DFT results

At the TASK level, GaAl7P2As6 in Pm, monoclinic ((100) in-plane biaxial strain of +1%) shows a calculated electronic band gap of 2.29 eV.
According to DFT-r2SCAN, In3AlP2As2 in P3m1, trigonal has a calculated electronic band gap of 0.86 eV.
According to DFT-HSE06, WCo3 in Pm-3n, cubic has a calculated electronic band gap of 0.00 eV.
According to MS1, ScFe2Ga4 in I4/mmm (at 8 GPa) has a calculated electronic band gap of 0.00 eV.